First-principles data

* molybdenum ditelluride, freestanding sheet, uniaxial ε = +6% along the shortest lattice translation: PBE (remark: doubtful) N(E) within ~0.2 eV of EF 0.143 states/eV per atom
* orthorhombic magnesium silicon nitride (Pna21), under biaxial strain of -1% in the (100) plane: PBEsol hole conductivity effective mass (directional harmonic mean) 1.394 m₀, total energy per atom referenced to zero strain 2.419 meV atom⁻¹, half-trace of the in-plane stress tensor (compression negative) -3.529 GPa